| formula | symmetry | case | method | calculated band gap [eV] | expt. |
|---|---|---|---|---|---|
| HfZrS2Se2 | Cm | +3% uniaxial strain along [010] | rVV10 | 0.6 | - |
| Sc3AlN4 | Pm-3m | at 15 GPa | PBE0 | 2.0 | - |
| orthorhombic ordered Hf0.5Ti0.5Ir | #74 | - | HSE06 | 0.0 | - |
| CdSiP2 chalcopyrite | - | +1.5% uniaxial strain along [100], other dimensions held | HSE06 | 2.0 | unstrained CdSiP2 (chalcopyrite, I-42d): band gap 2.2 eV (0 K) |
| LuLi2GaS4 | I-4 | - | DD-RSH-CAM+SOC | 5.1 | - |
| monoclinic RbCsZn2AsP | #12 | - | r²SCAN | 0.9 | - |
| hexagonal NbPtCu | #187 | - | r²SCAN | 0.0 | - |
| monoclinic Li6YLuSb4 | #12 | - | HISS | 0.4 | - |
| orthorhombic B5N3PAs | #44 | - | HLE17 | 1.4 | - |
| tetragonal AuAlSe2 | #84 | on the lattice of AgAlSe2 | vdW-DF2 | 2.6 | - |
| hexagonal RbAgTe | #194 | - | MN15 | 2.3 | - |
| cubic Zr2MoAu | #225 | +2% biaxial strain in the (001) plane | HISS | 0.0 | - |